Simulation summary

formula & space group & functional & volume scaling exponent of the magnetic moment & bulk modulus (K) [GPa] \\
\hline
NiPd₃ & Cmcm, #63 & DFT (r2SCAN) & 0.22 & 176 \\